DFT results

InPd₂Y₂(100) surface [P4/mbm, #127], 3.8-Å-thick slab / optB86b-vdW / electron work function 3.41 eV